Relaxed structures from a DFT study of these cases:
- an O vacancy with added H near the interface of amorphous Al2O3 on β-Ga2O3(-201)
- an O vacancy near the interface of amorphous Al2O3 on β-Ga2O3(-201)

They can include metastable forms and reference structures, such as a clean host or a free molecule. Learned potentials proposed many of the starting structures, and made any amorphous part.

A periodic cell (Al48Ga60HO161, charge +2, net moment 1 μB), relaxed in r2SCAN:
270
Lattice="10.5862 0 0 0.3246 10.5813 0 0 0 25.3893" pbc="T T T"
Al 0.464 9.929 0.024
Ga 5.976 8.673 0.124
Ga 3.685 6.651 0.206
Ga 9.886 2.252 0.341
Ga 7.835 0.135 0.417
Ga 1.694 4.231 0.432
O 3.38 4.852 0.829
O 5.45 6.938 0.796
O 0.989 2.673 1.097
O 0.4 5.511 1.077
O 7.603 9.074 1.051
O 4.768 9.942 1.107
O 9.597 0.464 1.185
O 3.886 1.904 1.237
O 6.214 4.009 1.155
O 8.392 6.129 1.163
O 6.656 1.42 1.27
O 2.62 7.679 1.287
O 10.492 8.485 1.314
O 1.856 10.422 1.317
O 8.833 3.373 1.427
Ga 6.465 5.876 2.011
Ga 4.347 3.753 2.076
Ga 2.088 1.593 2.222
Ga 1.046 7.172 2.228
Ga 8.697 8.015 2.179
Ga 3.222 9.265 2.153
Ga 5.08 0.78 2.402
Ga 7.277 2.889 2.466
Ga 9.394 4.939 2.466
Ga 10.852 10.101 2.623
O 4.952 5.295 3.137
O 2.78 3.194 3.179
O 7.133 7.347 3.169
O 3.33 0.378 3.299
O 5.513 2.516 3.33
O 9.901 6.707 3.259
O 7.675 4.63 3.353
O 2.073 6.031 3.44
O 4.286 8.19 3.436
O 1.5 8.819 3.404
O 0.643 1.063 3.499
O 9.274 9.432 3.47
O 6.45 10.255 3.53
O 8.319 1.768 3.617
O 10.523 3.938 3.59
Ga 3.792 6.488 3.937
Ga 5.994 8.526 4.003
Ga 7.801 0.091 4.135
Ga 10.016 2.26 4.113
Ga 1.67 4.351 4.055
Ga 3.214 0.516 5.14
Ga 9.758 6.881 5.114
Ga 5.384 2.649 5.17
Ga 7.558 4.776 5.183
Ga 1.4 8.937 5.229
O 4.899 0.976 5.756
O 7.068 3.099 5.774
O 9.252 5.219 5.754
O 0.841 7.279 5.767
O 3.061 9.45 5.787
O 4.239 3.838 5.946
O 1.499 4.483 5.936
O 3.668 6.607 5.866
O 5.867 8.713 5.903
O 7.694 0.256 5.99
O 2.09 1.702 5.986
O 9.884 2.39 5.979
O 6.418 5.961 5.953
O 8.616 8.045 5.959
O 10.818 10.146 5.989
Ga 0.524 1.12 6.948
Ga 8.127 2.018 6.949
Ga 10.302 4.139 6.938
Ga 4.86 5.384 6.925
Ga 1.911 6.232 6.943
Ga 4.109 8.348 6.925
Ga 2.702 3.252 6.955
Ga 7.059 7.487 6.95
Ga 9.248 9.571 6.961
Ga 6.268 10.47 6.958
O 9.347 0.764 7.957
O 0.922 2.897 7.974
O 3.114 5.026 7.978
O 0.366 5.625 8.041
O 5.284 7.126 7.968
O 2.538 7.78 7.971
O 7.462 9.232 7.991
O 4.729 9.889 8.003
O 6.612 1.426 8.057
O 8.762 3.529 8.053
O 3.73 2.206 8.241
O 5.896 4.326 8.224
O 8.085 6.427 8.238
O 10.269 8.526 8.241
O 1.503 0.119 8.306
Ga 3.244 0.51 8.746
Ga 5.429 2.637 8.76
Ga 7.594 4.751 8.769
Ga 9.79 6.842 8.782
Ga 1.388 8.969 8.755
Ga 8.993 0.972 9.739
Ga 0.752 3.211 9.757
Ga 2.985 5.184 9.827
Ga 5.16 7.272 9.812
Ga 7.321 9.393 9.838
O 2.455 3.507 10.388
O 4.67 5.606 10.419
O 6.842 7.714 10.416
O 9.016 9.861 10.398
O 0.14 1.524 10.504
O 5.842 0.017 10.642
O 3.102 0.65 10.633
O 1.828 6.367 10.646
O 3.992 8.446 10.608
O 1.26 9.124 10.636
O 5.368 2.762 10.654
O 10.184 4.301 10.671
O 7.475 4.841 10.665
O 9.654 7.023 10.666
H 10.355 1.913 11.367
Ga 3.473 2.433 11.635
Ga 10.082 8.774 11.637
Ga 4.626 9.952 11.623
Ga 1.415 0.211 11.658
Ga 5.689 4.55 11.658
Ga 0.291 5.845 11.697
Ga 7.87 6.722 11.696
Ga 2.464 7.868 11.668
Ga 6.304 1.509 11.804
Ga 8.677 3.901 11.844
O 1.928 1.824 12.589
O 9.743 2.522 12.649
O 4.13 3.955 12.625
O 10.707 10.325 12.596
O 4.663 1.188 12.748
O 6.993 3.25 12.707
O 6.337 6.066 12.676
O 8.531 8.23 12.656
O 2.889 9.596 12.69
O 7.53 0.472 12.777
O 1.297 4.697 12.842
O 9.116 5.49 12.809
O 0.688 7.561 12.783
O 5.688 8.91 12.825
O 3.477 6.84 12.936
Ga 9.212 0.884 13.384
Ga 0.827 3.031 13.406
Ga 7.356 9.376 13.433
Ga 2.979 5.152 13.461
Ga 5.17 7.267 13.474
Al 2.787 9.727 14.474
Al 4.633 1.211 14.572
Al 6.893 3.38 14.563
Al 0.561 7.667 14.621
Al 9.138 5.54 14.65
O 4.445 10.142 14.935
O 6.281 1.755 14.952
O 8.577 3.881 14.991
O 1.285 0.266 15.123
O 0.194 5.994 15.114
O 9.075 1.002 15.181
O 0.7 2.915 15.199
O 5.673 4.54 15.192
O 2.159 8.24 15.184
O 2.876 5.05 15.26
O 7.994 6.707 15.319
O 5.326 7.382 15.311
O 7.254 9.522 15.257
O 3.492 2.324 15.357
O 9.968 8.779 15.397
Al 6.422 6.089 15.941
Al 1.825 1.722 16.028
Al 7.264 0.704 16.144
Al 4.05 3.905 16.115
Al 9.626 2.759 16.218
Al 5.542 9.066 16.181
Al 10.483 10.369 16.195
Al 1.36 5.181 16.468
Al 8.446 8.311 16.45
O 5.606 0.167 17.03
O 7.93 2.331 16.976
Al 2.326 8.327 17.013
O 0.095 1.401 17.115
O 10.469 4.19 17.174
O 8.7 10.243 17.244
O 1.483 6.795 17.347
O 6.734 8.104 17.341
O 3.939 9.066 17.261
O 2.642 4.184 17.43
O 6.937 5.254 17.391
O 1.024 9.494 17.448
O 2.584 1.049 17.552
O 5.086 3.523 17.653
O 9.299 7.196 17.703
Al 4.073 0.156 17.932
Al 6.966 3.409 18.092
Al 1.053 0.455 18.31
Al 8.217 5.932 18.379
Al 3.805 4.113 18.732
Al 0.315 7.405 18.712
Al 7.786 0.501 18.871
Al 10.218 4.088 18.921
O 8.464 4.233 18.975
O 6.631 1.895 19.14
Al 6.614 8.25 19.132
O 10.69 5.732 19.556
O 2.1 7.903 19.598
O 4.374 0.435 19.669
O 4.171 5.56 19.656
O 7.477 6.788 19.728
O 4.912 8.332 19.713
O 7.541 9.605 19.726
O 0.476 2.849 19.839
O 9.157 0.672 19.894
O 10.296 8.573 19.928
O 1.173 0.158 19.967
O 3.488 2.922 19.991
Al 3.598 7.169 20.124
Al 5.221 2.055 20.276
Al 1.943 3.05 20.82
Al 4.412 9.705 20.805
Al 10.534 1.258 20.923
O 5.818 3.708 20.948
Al 1.232 9.09 20.858
Al 9.061 9.578 20.895
Al 5.03 5.286 21.336
Al 0.325 5.803 21.311
Al 7.985 6.477 21.408
O 1.663 4.642 21.664
O 9.242 5.22 21.839
O 4.083 6.846 21.804
O 2.913 9.406 21.769
O 8.647 8.013 21.935
O 10.602 10.22 21.932
O 5.408 1.46 21.969
O 1.57 1.809 21.956
O 0.913 7.31 21.993
O 6.404 6.224 22.081
O 5.543 9.302 22.09
O 9.499 2.194 22.239
O 8.146 10.534 22.322
Al 6.162 0.053 22.751
Al 5.611 3.121 22.755
O 4.289 4.385 22.751
Al 5.482 7.626 22.832
Al 8.895 3.72 22.9
Al 9.259 0.635 23.223
Al 2.651 4.743 23.165
O 7.194 3.69 23.484
Al 3.104 9.393 23.561
Al 1.741 1.705 23.68
Al 0.983 7.356 23.73
Al 8.627 8.275 23.685
O 6.918 7.947 24
O 3.056 0.515 24.101
O 2.064 3.392 24.151
O 2.192 6.112 24.217
O 9.871 7.027 24.24
O 4.267 8.138 24.195
O 1.526 8.937 24.265
O 0.239 1.016 24.365
O 5.271 2.407 24.404
O 9.755 4.127 24.418
O 9.409 9.716 24.413
O 6.203 10.486 24.508
O 8.261 1.664 24.683
Al 4.489 0.963 25.138
Al 6.82 2.872 25.134
Al 9.585 5.646 25.294

A periodic cell (Al48Ga60HO161, charge +1), relaxed in r2SCAN:
270
Lattice="10.5862 0 0 0.3246 10.5813 0 0 0 25.3893" pbc="T T T"
Al 0.459 9.935 0.027
Ga 5.969 8.682 0.125
Ga 3.676 6.662 0.217
Ga 9.877 2.258 0.346
Ga 7.826 0.144 0.419
Ga 1.686 4.239 0.439
O 3.373 4.861 0.829
O 5.444 6.947 0.794
O 7.6 9.08 1.045
O 0.98 2.678 1.093
O 0.393 5.518 1.079
O 4.761 9.955 1.106
O 9.589 0.471 1.182
O 3.878 1.915 1.238
O 6.204 4.022 1.159
O 8.386 6.139 1.165
O 6.65 1.434 1.268
O 2.608 7.693 1.29
O 10.485 8.493 1.314
O 1.845 10.431 1.316
O 8.815 3.388 1.413
Ga 6.457 5.885 2.019
Ga 4.339 3.765 2.083
Ga 2.076 1.605 2.227
Ga 1.036 7.188 2.245
Ga 8.69 8.024 2.183
Ga 3.211 9.28 2.162
Ga 5.067 0.796 2.413
Ga 7.272 2.899 2.476
Ga 9.385 4.947 2.475
Ga 10.841 10.114 2.627
O 4.939 5.311 3.136
O 2.766 3.21 3.174
O 7.122 7.361 3.165
O 3.313 0.391 3.297
O 5.504 2.531 3.33
O 9.892 6.718 3.265
O 7.666 4.641 3.355
O 2.065 6.039 3.439
O 4.281 8.197 3.423
O 1.484 8.837 3.416
O 0.631 1.075 3.498
O 9.262 9.444 3.466
O 6.45 10.265 3.517
O 8.324 1.774 3.609
O 10.517 3.936 3.583
Ga 3.781 6.503 3.947
Ga 5.984 8.541 4.003
Ga 7.795 0.104 4.145
Ga 1.658 4.361 4.068
Ga 10.013 2.266 4.15
Ga 3.17 0.544 5.146
Ga 9.748 6.9 5.129
Ga 5.369 2.665 5.179
Ga 7.557 4.779 5.195
Ga 1.373 8.976 5.251
O 4.872 0.983 5.719
O 9.252 5.229 5.745
O 7.061 3.1 5.761
O 0.832 7.307 5.765
O 3.058 9.456 5.763
O 4.215 3.854 5.94
O 1.485 4.505 5.938
O 6.406 5.973 5.94
O 3.659 6.624 5.865
O 5.86 8.725 5.895
O 7.679 0.271 5.991
O 2.043 1.727 5.978
O 9.865 2.407 6.002
O 8.617 8.074 5.971
O 10.792 10.18 6.021
Ga 4.843 5.399 6.924
Ga 1.896 6.25 6.949
Ga 7.051 7.498 6.934
Ga 4.089 8.367 6.935
Ga 6.242 10.499 6.935
Ga 0.483 1.155 7.024
Ga 8.108 2.027 6.985
Ga 2.669 3.264 6.964
Ga 10.289 4.158 6.98
Ga 9.23 9.624 7.007
O 9.289 0.816 8.042
O 6.542 1.45 8.003
O 0.917 2.924 8
O 8.73 3.572 8.03
O 3.102 5.04 7.981
O 0.346 5.678 8.011
O 5.274 7.14 7.966
O 2.512 7.799 7.964
O 7.455 9.248 7.976
O 4.731 9.897 7.991
O 1.544 0.084 8.238
O 3.71 2.209 8.215
O 5.878 4.346 8.208
O 8.071 6.449 8.227
O 10.214 8.581 8.311
Ga 3.248 0.515 8.752
Ga 5.398 2.661 8.751
Ga 7.569 4.778 8.772
Ga 9.773 6.862 8.783
Ga 1.363 8.986 8.768
Ga 2.981 5.16 9.837
Ga 5.169 7.253 9.822
Ga 7.264 9.382 9.785
Ga 8.973 1.34 9.883
Ga 0.805 3.028 9.857
O 0.247 1.367 10.395
O 2.504 3.478 10.405
O 4.675 5.591 10.423
O 6.861 7.7 10.411
O 8.931 9.932 10.542
O 5.844 0.007 10.624
O 3.12 0.651 10.623
O 5.351 2.777 10.633
O 10.243 4.254 10.634
O 4.013 8.445 10.603
O 1.247 9.082 10.641
O 7.488 4.857 10.656
O 1.842 6.35 10.66
O 9.675 7.002 10.667
H 8.546 10.311 11.389
Ga 1.32 0.296 11.58
Ga 4.616 9.975 11.63
Ga 6.399 1.54 11.704
Ga 3.511 2.415 11.656
Ga 8.716 3.726 11.698
Ga 5.706 4.537 11.67
Ga 0.299 5.764 11.679
Ga 7.9 6.652 11.691
Ga 2.487 7.872 11.657
Ga 10.166 8.671 11.701
O 1.979 1.802 12.629
O 4.156 3.947 12.65
O 10.71 10.267 12.628
O 7.6 0.391 12.705
O 4.737 1.178 12.719
O 6.978 3.24 12.694
O 6.345 6.057 12.682
O 8.546 8.185 12.655
O 2.877 9.61 12.653
O 9.725 2.573 12.816
O 1.323 4.676 12.85
O 9.124 5.413 12.763
O 0.708 7.51 12.806
O 5.699 8.908 12.82
O 3.486 6.838 12.937
Ga 9.268 0.9 13.381
Ga 0.838 3.005 13.397
Ga 7.371 9.326 13.444
Ga 2.994 5.144 13.457
Ga 5.179 7.264 13.461
Al 2.784 9.733 14.429
Al 4.666 1.198 14.537
Al 6.907 3.364 14.528
Al 9.146 5.5 14.599
Al 0.575 7.634 14.631
O 6.321 1.728 14.938
O 4.447 10.138 14.92
O 8.562 3.872 15.042
O 1.29 0.255 15.132
O 0.196 5.962 15.113
O 9.078 0.972 15.186
O 0.739 2.92 15.219
O 5.687 4.513 15.187
O 2.173 8.239 15.166
O 2.898 5.047 15.262
O 8.017 6.682 15.301
O 5.348 7.367 15.304
O 7.268 9.503 15.256
O 3.529 2.305 15.353
O 9.987 8.753 15.404
Al 6.444 6.059 15.912
Al 1.853 1.715 16.015
Al 7.298 0.684 16.131
Al 4.069 3.892 16.102
Al 9.644 2.748 16.222
Al 5.554 9.051 16.171
Al 10.5 10.353 16.188
Al 8.463 8.293 16.446
Al 1.366 5.153 16.453
O 5.627 0.151 17.029
O 7.956 2.285 17.021
Al 2.344 8.315 16.982
O 0.103 1.381 17.121
O 10.478 4.177 17.187
O 8.716 10.212 17.243
O 1.5 6.784 17.336
O 6.749 8.095 17.338
O 3.955 9.053 17.255
O 2.65 4.165 17.424
O 6.939 5.247 17.386
O 2.601 1.038 17.547
O 1.042 9.47 17.45
O 5.096 3.515 17.656
O 9.31 7.185 17.704
Al 4.091 0.147 17.92
Al 6.975 3.4 18.089
Al 1.072 0.439 18.298
Al 8.215 5.931 18.371
Al 3.81 4.107 18.725
Al 0.33 7.408 18.701
Al 7.793 0.514 18.847
Al 10.219 4.091 18.925
O 8.464 4.238 18.98
Al 6.622 8.255 19.122
O 6.628 1.898 19.153
O 10.702 5.734 19.557
O 2.101 7.896 19.61
O 4.375 0.432 19.664
O 4.173 5.554 19.657
O 7.48 6.791 19.723
O 4.918 8.33 19.711
O 7.543 9.615 19.717
O 9.151 0.677 19.895
O 0.472 2.856 19.853
O 10.299 8.575 19.924
O 1.172 0.161 19.962
O 3.489 2.924 19.995
Al 3.604 7.165 20.118
Al 5.22 2.055 20.279
Al 1.944 3.056 20.823
Al 4.412 9.704 20.799
Al 10.533 1.263 20.915
Al 1.231 9.092 20.855
Al 9.059 9.588 20.883
O 5.817 3.709 20.96
Al 5.03 5.287 21.338
Al 0.327 5.809 21.309
Al 7.986 6.484 21.402
O 1.666 4.647 21.669
O 9.242 5.227 21.838
O 4.084 6.848 21.802
O 2.913 9.412 21.769
O 8.644 8.021 21.931
O 10.601 10.227 21.928
O 5.4 1.463 21.974
O 1.572 1.813 21.959
O 0.908 7.316 21.999
O 6.405 6.229 22.078
O 5.543 9.305 22.088
O 9.497 2.201 22.239
O 8.143 10.54 22.321
Al 6.159 0.057 22.751
Al 5.609 3.124 22.762
O 4.289 4.393 22.759
Al 5.481 7.631 22.831
Al 8.892 3.727 22.901
Al 9.258 0.64 23.221
Al 2.65 4.75 23.172
O 7.192 3.697 23.49
Al 3.1 9.401 23.561
Al 1.737 1.712 23.684
Al 0.977 7.363 23.734
Al 8.623 8.282 23.682
O 6.915 7.953 23.999
O 3.053 0.522 24.104
O 2.061 3.399 24.156
O 2.189 6.122 24.219
O 9.864 7.033 24.242
O 4.263 8.147 24.192
O 1.522 8.944 24.265
O 0.235 1.022 24.364
O 5.27 2.412 24.409
O 9.754 4.138 24.415
O 9.408 9.722 24.41
O 6.199 10.491 24.507
O 8.257 1.669 24.68
Al 4.486 0.967 25.146
Al 6.817 2.88 25.146
Al 9.579 5.652 25.299

A periodic cell (Al48Ga60HO161, net moment 1 μB), relaxed in r2SCAN:
270
Lattice="10.5862 0 0 0.3246 10.5813 0 0 0 25.3893" pbc="T T T"
Al 0.464 9.927 0.029
Ga 5.972 8.676 0.124
Ga 3.683 6.65 0.216
Ga 9.883 2.246 0.346
Ga 7.832 0.139 0.417
Ga 1.695 4.227 0.446
O 3.385 4.848 0.811
O 5.452 6.936 0.776
O 7.61 9.069 1.028
O 0.989 2.661 1.08
O 0.404 5.508 1.064
O 4.768 9.948 1.094
O 9.594 0.463 1.174
O 3.886 1.904 1.232
O 6.212 4.012 1.151
O 8.393 6.128 1.154
O 6.657 1.429 1.253
O 2.612 7.688 1.273
O 10.493 8.488 1.302
O 1.852 10.423 1.308
O 8.817 3.38 1.398
Ga 6.463 5.877 2.013
Ga 4.347 3.755 2.081
Ga 2.084 1.594 2.229
Ga 1.045 7.179 2.24
Ga 8.696 8.017 2.182
Ga 3.218 9.268 2.162
Ga 5.074 0.785 2.414
Ga 7.277 2.891 2.476
Ga 9.388 4.94 2.473
Ga 10.848 10.105 2.629
O 4.947 5.301 3.119
O 7.127 7.352 3.148
O 2.769 3.204 3.155
O 3.324 0.378 3.293
O 5.513 2.517 3.327
O 9.901 6.708 3.253
O 7.674 4.629 3.351
O 2.078 6.024 3.421
O 4.292 8.182 3.41
O 1.497 8.824 3.401
O 0.636 1.069 3.486
O 9.265 9.438 3.452
O 6.46 10.249 3.506
O 8.332 1.76 3.597
O 10.527 3.924 3.568
Ga 3.792 6.488 3.951
Ga 5.993 8.526 4.012
Ga 10.017 2.258 4.148
Ga 1.668 4.351 4.069
Ga 7.8 0.093 4.152
Ga 9.758 6.876 5.127
Ga 3.202 0.521 5.151
Ga 5.384 2.646 5.184
Ga 7.565 4.765 5.198
Ga 1.39 8.949 5.242
O 4.901 0.961 5.731
O 9.266 5.203 5.743
O 0.851 7.277 5.746
O 7.078 3.082 5.761
O 3.072 9.435 5.756
O 4.229 3.837 5.937
O 1.494 4.484 5.937
O 6.417 5.96 5.941
O 3.67 6.605 5.861
O 5.869 8.712 5.899
O 7.694 0.257 5.996
O 2.071 1.713 5.969
O 9.877 2.387 5.999
O 8.614 8.051 5.951
O 10.803 10.162 5.981
Ga 4.858 5.381 6.927
Ga 4.106 8.35 6.934
Ga 0.515 1.128 6.981
Ga 8.119 2.017 6.997
Ga 2.686 3.252 6.969
Ga 10.299 4.137 6.987
Ga 1.905 6.23 6.95
Ga 7.058 7.487 6.951
Ga 9.244 9.581 6.98
Ga 6.264 10.476 6.971
O 9.331 0.765 7.997
O 6.577 1.432 8.035
O 0.922 2.898 8.002
O 8.746 3.544 8.048
O 3.114 5.019 7.978
O 0.36 5.649 8.024
O 5.287 7.122 7.966
O 2.541 7.771 7.965
O 7.467 9.231 7.995
O 4.731 9.885 7.998
O 1.544 0.069 8.235
O 3.724 2.199 8.229
O 5.894 4.326 8.22
O 8.082 6.43 8.234
O 10.272 8.526 8.235
Ga 3.248 0.505 8.76
Ga 5.414 2.641 8.77
Ga 7.587 4.758 8.786
Ga 9.785 6.846 8.792
Ga 1.393 8.955 8.768
Ga 9.196 0.912 9.837
Ga 2.979 5.162 9.833
Ga 5.167 7.261 9.818
Ga 7.341 9.389 9.846
Ga 0.771 3.06 9.851
O 0.291 1.371 10.421
O 2.479 3.485 10.417
O 4.672 5.594 10.429
O 6.85 7.706 10.431
O 9.034 9.823 10.427
H 8.144 1.966 10.467
O 5.858 0.01 10.649
O 3.125 0.654 10.638
O 3.998 8.44 10.608
O 1.253 9.1 10.641
O 5.37 2.763 10.661
O 10.208 4.256 10.671
O 7.486 4.839 10.68
O 1.836 6.356 10.656
O 9.656 6.996 10.676
Ga 1.346 0.281 11.618
Ga 4.615 9.958 11.614
Ga 3.489 2.423 11.662
Ga 5.697 4.541 11.67
Ga 0.297 5.807 11.679
Ga 7.88 6.692 11.704
Ga 2.459 7.88 11.662
Ga 10.089 8.75 11.659
Ga 6.331 1.507 11.784
Ga 8.71 3.847 11.819
O 1.967 1.809 12.65
O 10.71 10.289 12.645
O 6.984 3.248 12.714
O 4.145 3.952 12.659
O 6.338 6.059 12.7
O 8.532 8.202 12.681
O 2.874 9.613 12.669
O 7.531 0.471 12.795
O 4.69 1.189 12.758
O 9.698 2.575 12.786
O 9.114 5.463 12.816
O 0.685 7.541 12.789
O 5.677 8.92 12.838
O 1.297 4.693 12.862
O 3.468 6.848 12.948
Ga 9.227 0.901 13.358
Ga 0.811 3.012 13.385
Ga 7.36 9.373 13.417
Ga 2.978 5.15 13.456
Ga 5.167 7.269 13.466
Al 2.778 9.739 14.439
Al 6.89 3.381 14.543
Al 4.643 1.213 14.566
Al 9.139 5.525 14.642
Al 0.559 7.658 14.605
O 4.434 10.151 14.947
O 6.287 1.762 14.981
O 1.283 0.257 15.147
O 8.549 3.889 15.054
O 0.191 5.992 15.129
O 9.074 0.992 15.184
O 0.713 2.919 15.209
O 5.671 4.533 15.203
O 2.158 8.246 15.167
O 2.881 5.056 15.267
O 8.004 6.7 15.332
O 5.33 7.38 15.315
O 7.255 9.517 15.254
O 3.506 2.321 15.373
O 9.977 8.768 15.403
Al 6.425 6.08 15.929
Al 1.833 1.726 16.02
Al 7.292 0.689 16.124
Al 4.055 3.908 16.109
Al 9.635 2.748 16.214
Al 5.549 9.063 16.169
Al 10.497 10.366 16.175
Al 8.453 8.31 16.441
Al 1.362 5.174 16.455
O 5.62 0.154 17.044
O 7.956 2.29 17.033
Al 2.333 8.324 16.977
O 0.098 1.391 17.124
O 10.475 4.187 17.182
O 8.709 10.221 17.241
O 1.501 6.794 17.349
O 6.741 8.102 17.342
O 3.943 9.058 17.264
O 2.643 4.183 17.435
O 6.927 5.256 17.398
O 1.029 9.474 17.454
O 2.59 1.045 17.552
O 5.089 3.521 17.662
O 9.305 7.197 17.707
Al 4.079 0.15 17.922
Al 6.97 3.408 18.092
Al 1.061 0.441 18.299
Al 8.211 5.943 18.371
Al 3.806 4.115 18.73
Al 0.325 7.42 18.7
Al 7.791 0.525 18.838
Al 10.219 4.101 18.92
O 8.464 4.249 18.981
Al 6.619 8.267 19.122
O 6.626 1.907 19.157
O 10.701 5.742 19.556
O 2.098 7.904 19.62
O 4.368 0.44 19.666
O 4.172 5.562 19.658
O 7.477 6.803 19.725
O 4.916 8.338 19.71
O 7.542 9.626 19.715
O 9.153 0.684 19.885
O 0.47 2.865 19.85
O 10.296 8.582 19.925
O 1.171 0.166 19.962
O 3.485 2.932 19.998
Al 3.602 7.174 20.119
Al 5.216 2.061 20.277
Al 1.94 3.061 20.823
Al 4.411 9.711 20.8
Al 10.53 1.268 20.913
Al 1.229 9.097 20.859
Al 9.057 9.596 20.881
O 5.815 3.714 20.958
Al 5.029 5.293 21.339
Al 0.326 5.815 21.308
Al 7.986 6.491 21.402
O 1.665 4.653 21.668
O 9.239 5.231 21.831
O 4.087 6.855 21.8
O 2.915 9.418 21.769
O 8.644 8.027 21.931
O 10.6 10.232 21.922
O 5.399 1.467 21.97
O 1.571 1.817 21.957
O 0.905 7.322 21.997
O 6.406 6.231 22.076
O 5.551 9.309 22.078
O 9.498 2.204 22.231
O 8.145 10.552 22.31
Al 6.162 0.062 22.746
Al 5.609 3.126 22.762
O 4.288 4.395 22.757
Al 5.483 7.637 22.83
Al 8.892 3.728 22.895
Al 9.259 0.642 23.221
Al 2.65 4.749 23.173
O 7.194 3.694 23.484
Al 3.103 9.403 23.562
Al 1.74 1.71 23.683
Al 0.981 7.362 23.734
Al 8.627 8.276 23.685
O 6.918 7.953 23.991
O 3.059 0.524 24.098
O 2.063 3.397 24.151
O 2.196 6.126 24.206
O 9.869 7.028 24.236
O 4.269 8.153 24.183
O 1.524 8.945 24.258
O 0.238 1.017 24.355
O 5.276 2.408 24.404
O 9.759 4.138 24.399
O 9.413 9.718 24.399
O 6.204 10.489 24.497
O 8.264 1.661 24.668
Al 4.494 0.961 25.145
Al 6.824 2.872 25.147
Al 9.588 5.644 25.295
